Calculated properties

[r²SCAN] Rb2NaInI3Cl (Pm) (remark: doubtful: the cell and its end members may not have kept one structure): energy of mixing ΔE_mix (reference states: Rb2NaInI4 and Rb2NaInCl4, both in space group P2/m) = 19.32 meV per atom